Computed values

Ag$_2$CuGeS$_4$ (space group I$\bar{4}$)
functional: r2SCAN
volume-normalised absorption cross-section of a small spherical particle in water over 400–700 nm: 5.2 μm²/μm³
volume-normalised absorption cross-section of a small spherical particle in water over 700–1350 nm: 16 μm²/μm³